[PBE] 4H-silicon carbide (P6₃mc), +2% (0001) biaxial strain, out-of-plane dimension fixed (remark: doubtful: the result may have an error that comes from the set-up or the analysis): me* = 0.35 m_e [lab value: unstrained SiC (4H, P63mc): electron mass = 0.36 m_e (300 K)]
[r2SCAN+D3(BJ)] SnSiGe2O8 (P2/m), +1.12% shear strain between [001] and [010] (remark: doubtful: the differences between the cells may be largely numerical noise or rounding): me* = 0.26 m_e
[r2SCAN] HfGe₂TiO₈ (C2/m), -1% equibiaxial strain in (010): me* = 0.55 m_e
[PBE+D3(BJ)] Zn₂AsBr (P2), +1.6% (001) biaxial strain, out-of-plane dimension fixed: me* = 0.09 m_e
[vdW-DF-cx] orthorhombic lead fluoride: me* = 0.92 m_e
[r2SCAN] calcite-type strontium carbonate: me* = 0.69 m_e
[r2SCAN] Pd₃Nb₂Se₈ (Pbam) (remark: doubtful): me* = 0.60 m_e
[PBE] SnSi₅Ge₆ (C2), uniaxial strain ε = +2% along [010]: me* = 0.13 m_e
[WC] Sc4InN5 (R-3m), +2% biaxial strain in the (0001) plane: me* = 0.38 m_e
[RPBE] cadmium fluoride (CdF₂), 2D sheet, +3.2% uniaxial strain along the shortest lattice vector, other dimensions fixed: me* = 0.58 m_e
[r2SCAN] CsLuHf₂O₆ (Amm2), at a pressure of 1.5 GPa (remark: doubtful): me* = 1.07 m_e
[PBE] InGaAl₂N₄ (P3m1): me* = 0.19 m_e
[r2SCAN+D3(BJ)] bismuth telluride (Bi₂Te₃) (R3̄m): me* = 0.11 m_e [lab value: electron mass = 0.58 m_e (tetradymite, density-of-states)]
[PBE] GeSiN₂O (P2₁), +2.4% (001) biaxial strain, out-of-plane dimension fixed: me* = 0.41 m_e
[r2SCAN] YScAlN3 (Imm2) (remark: doubtful): me* = 0.33 m_e
[PBE+rVV10L] Ge3Si3N8 (Pm): me* = 0.37 m_e